We ran r2SCAN meta-GGA on an O atom (bonded to 1 Ga and 2 Zn; 2.90 Å from the defect) at interstitial H (charge +1; as a hydroxyl; nearest metals Zn at 2.4 Å, In at 2.7 Å, Zn at 2.9 Å, Ga at 3.0 Å and Zn at 3.0 Å) in InGaZnO4 (amorphous, quench rate = 3 K/ps) (remark: not checked against measurements; a learned potential made the glass; includes a lasting rearrangement of the glass; without the cell's charged background, about 0.2 eV higher per unit of positive charge; with the core hole its sign may differ) and found that its initial-state O 1s binding energy relative to the average for oxygen in the defect-free film is -0.42 eV and its change in the atom's initial-state O 1s binding energy on introducing the defect is 0.01 eV.